Crystal & Symmetry & System & Functional & Remark & Result \\
\hline
alpha-quartz SiO2 & P3221 & Al on Si's site next to interstitial H, charge 0, C1 symmetry, atom: the defect's H, with 1 O as neighbours & DFT (r2SCAN) & - & on-site force constant along the stiffest axis (all other atoms fixed) 43.2 eV/Å²; on-site force constant along the intermediate principal axis (all other atoms fixed) 4.75 eV/Å²; minimum principal value of the onsite force-constant tensor Φ$_{ii}$ (all other atoms clamped) 0.94 eV/Å²; H − D isotopic difference in harmonic zero-point vibrational energy (ZPVE) 89 meV \\
Si & - & complex formed by interstitial C and a substitutional Ge impurity, charge -1, Cs symmetry, atom: the defect's C, with 3 Si as neighbours & DFT (r2SCAN) & - & on-site force constant along the stiffest axis (all other atoms fixed) 36.5 eV/Å²; on-site force constant along the intermediate principal axis (all other atoms fixed) 25.3 eV/Å²; minimum principal value of the onsite force-constant tensor Φ$_{ii}$ (all other atoms clamped) 1.95 eV/Å² \\
monoclinic HfO$_2$ & - & complex formed by an O interstitial and an O interstitial, charge -2, C1 symmetry, atom: one of the defect's two O, with 1 O and 3 Hf as neighbours & DFT (r2SCAN) & - & on-site force constant along the stiffest axis (all other atoms fixed) 33.2 eV/Å²; on-site force constant along the intermediate principal axis (all other atoms fixed) 20.6 eV/Å²; minimum principal value of the onsite force-constant tensor Φ$_{ii}$ (all other atoms clamped) 13.6 eV/Å² \\
4H-SiC & P63mc & Si on C's site, 4H polytype, charge +1, nearly C3v symmetry, atom: the defect's Si, with 4 Si as neighbours & DFT (r2SCAN) & may depend on the cell's size and k-points & on-site force constant along the stiffest axis (all other atoms fixed) 27.8 eV/Å²; on-site force constant along the intermediate principal axis (all other atoms fixed) 23.8 eV/Å²; minimum principal value of the onsite force-constant tensor Φ$_{ii}$ (all other atoms clamped) 16.9 eV/Å² \\
bixbyite In$_2$O$_3$ & Ia$\bar{3}$ & complex formed by interstitial H and Al on the In site, charge +1, C1 symmetry, atom: the defect's H, with 1 O as neighbours & DFT (r2SCAN) & - & on-site force constant along the stiffest axis (all other atoms fixed) 40.9 eV/Å²; on-site force constant along the intermediate principal axis (all other atoms fixed) 3.50 eV/Å²; minimum principal value of the onsite force-constant tensor Φ$_{ii}$ (all other atoms clamped) 2.42 eV/Å²; H − D isotopic difference in harmonic zero-point vibrational energy (ZPVE) 90 meV \\
Ge & - & substitutional C impurity, at the measured lattice, charge 0, Td symmetry, atom: the defect's C, with 4 Ge as neighbours & DFT (r2SCAN) & - & on-site force constant along the stiffest axis (all other atoms fixed) 10.8 eV/Å²; on-site force constant along the intermediate principal axis (all other atoms fixed) 10.8 eV/Å²; minimum principal value of the onsite force-constant tensor Φ$_{ii}$ (all other atoms clamped) 10.8 eV/Å² \\
molybdenite (MoS$_2$) & P6$_3$/mmc & complex formed by a vacant S site and C on the S site, 2H polytype, at the measured lattice, charge -2, C3v symmetry, atom: the defect's C, with 3 Mo as neighbours & DFT (r2SCAN) & - & on-site force constant along the stiffest axis (all other atoms fixed) 20.8 eV/Å²; on-site force constant along the intermediate principal axis (all other atoms fixed) 20.4 eV/Å²; minimum principal value of the onsite force-constant tensor Φ$_{ii}$ (all other atoms clamped) 9.22 eV/Å² \\
beta-Si$_3$N$_4$ & - & complex formed by interstitial H and P on the Si site, charge -2, C1 symmetry, atom: the defect's H, with 1 N as neighbours & DFT (r2SCAN) & - & on-site force constant along the stiffest axis (all other atoms fixed) 38.3 eV/Å²; on-site force constant along the intermediate principal axis (all other atoms fixed) 4.69 eV/Å²; minimum principal value of the onsite force-constant tensor Φ$_{ii}$ (all other atoms clamped) 1.59 eV/Å²; H − D isotopic difference in harmonic zero-point vibrational energy (ZPVE) 88 meV \\
monoclinic InGaZnO$_4$ & P2/m & O interstitial, Ga and Zn ordered in rows, charge -2, C1 symmetry, atom: the defect's O, with 1 Ga and 3 Zn as neighbours & DFT (r2SCAN) & the defect has a further local mode, which wasn't calculated; may depend on the cell's size and k-points & on-site force constant along the stiffest axis (all other atoms fixed) 21.0 eV/Å²; on-site force constant along the intermediate principal axis (all other atoms fixed) 13.1 eV/Å²; minimum principal value of the onsite force-constant tensor Φ$_{ii}$ (all other atoms clamped) 10.1 eV/Å² \\
β-Ga2O3 & C2/m & N on O's site next to a vacancy of Ga, charge +3, at a 4-fold site of Ga and a 3-fold site of O, C1 but nearly Cs symmetry, atom: the defect's N, with 3 O as neighbours & DFT (r2SCAN) & the defect's name may not fit its relaxed structure & on-site force constant along the stiffest axis (all other atoms fixed) 44.0 eV/Å²; on-site force constant along the intermediate principal axis (all other atoms fixed) 39.8 eV/Å²; minimum principal value of the onsite force-constant tensor Φ$_{ii}$ (all other atoms clamped) 17.3 eV/Å² \\
monoclinic ordered Hf$_{0.5}$Zr$_{0.5}$O$_2$ & Pc & complex formed by interstitial H and Sc on the Hf site, polar orthorhombic phase, Hf and Zr in alternate (001) planes, charge -2, C1 symmetry, atom: the defect's H, with 1 Zr, 1 Hf and 5 O as neighbours & DFT (r2SCAN) & - & on-site force constant along the stiffest axis (all other atoms fixed) 8.69 eV/Å²; on-site force constant along the intermediate principal axis (all other atoms fixed) 6.37 eV/Å²; minimum principal value of the onsite force-constant tensor Φ$_{ii}$ (all other atoms clamped) 4.06 eV/Å²; H − D isotopic difference in harmonic zero-point vibrational energy (ZPVE) 70 meV \\
GaN & - & complex formed by P on the N site and As on the N site, charge +2, C1 symmetry, atom: the defect's P, with 4 Ga and 1 As as neighbours & DFT (r2SCAN) & - & on-site force constant along the stiffest axis (all other atoms fixed) 20.7 eV/Å²; on-site force constant along the intermediate principal axis (all other atoms fixed) 19.4 eV/Å²; minimum principal value of the onsite force-constant tensor Φ$_{ii}$ (all other atoms clamped) 8.09 eV/Å² \\
θ-Al$_2$O$_3$ & - & complex formed by interstitial H and interstitial H, charge 0, Cs symmetry, atom: one of the defect's two H, with 1 H and 2 Al as neighbours & DFT (r2SCAN) & - & on-site force constant along the stiffest axis (all other atoms fixed) 37.8 eV/Å²; on-site force constant along the intermediate principal axis (all other atoms fixed) 4.26 eV/Å²; minimum principal value of the onsite force-constant tensor Φ$_{ii}$ (all other atoms clamped) 3.38 eV/Å²; H − D isotopic difference in harmonic zero-point vibrational energy (ZPVE) 82 meV \\
baddeleyite (ZrO$_2$) & - & complex formed by interstitial H and Mg on the Zr site, charge -1, C1 symmetry, atom: the defect's H, with 1 O, 1 Mg and 1 Zr as neighbours & DFT (r2SCAN) & - & on-site force constant along the stiffest axis (all other atoms fixed) 36.8 eV/Å²; on-site force constant along the intermediate principal axis (all other atoms fixed) 4.51 eV/Å²; minimum principal value of the onsite force-constant tensor Φ$_{ii}$ (all other atoms clamped) 1.89 eV/Å²; H − D isotopic difference in harmonic zero-point vibrational energy (ZPVE) 88 meV \\
sinoite (Si$_2$N$_2$O) & - & complex formed by interstitial H and a N-on-O antisite, charge 0, Cs symmetry, atom: the defect's H, with 1 N as neighbours & DFT (r2SCAN) & - & on-site force constant along the stiffest axis (all other atoms fixed) 42.8 eV/Å²; on-site force constant along the intermediate principal axis (all other atoms fixed) 5.02 eV/Å²; minimum principal value of the onsite force-constant tensor Φ$_{ii}$ (all other atoms clamped) 0.48 eV/Å²; H − D isotopic difference in harmonic zero-point vibrational energy (ZPVE) 87 meV \\
GaAs & - & complex formed by Si on the Ga site and Si on the As site, charge 0, C3v symmetry, atom: the other of the defect's two Si, with 1 Si and 3 As as neighbours & DFT (r2SCAN) & - & on-site force constant along the stiffest axis (all other atoms fixed) 13.7 eV/Å²; on-site force constant along the intermediate principal axis (all other atoms fixed) 11.3 eV/Å²; minimum principal value of the onsite force-constant tensor Φ$_{ii}$ (all other atoms clamped) 11.3 eV/Å² \\